Compound & Space group & Case & Method & Remark & Workfunction [eV] \\
\hline
BaMg$_3$ (10-11) surface & P6$_3$/mmc & 8.2 Å film & optPBE-vdW & - & 3.07 \\
YPd$_2$ZnGa$_2$ (11-20) surface & P-3m1 & 8.5 Å film & r2SCAN meta-GGA & - & 4.28 \\
IrRh$_4$ (110) surface & I4/m & 12.7 Å film & r2SCAN+D3(BJ)-ATM & - & 4.57 \\
AgInBi (001) surface & Immm & 5.9 Å film & GGA-PBEsol & doubtful & 4.17 \\
Ta$_3$V$_2$C$_5$ (110) surface & I4/mmm & 8.7 Å film & GGA-PBEsol & - & 3.83 \\
CaIrGaSn (010) surface & Cmc2$_1$ & 10.5 Å film & GGA-PBEsol & - & 3.01 \\
LuCuSi (11-20) surface & P6$_3$/mmc & 8.1 Å film & HSE06 hybrid DFT & - & 3.80 \\
Au3Cu2 & C2/m & (001) surface, 8.9 Å film & BEEF-vdW & doubtful: the k-mesh, or the interpolation on it, may be too coarse & 5.08 \\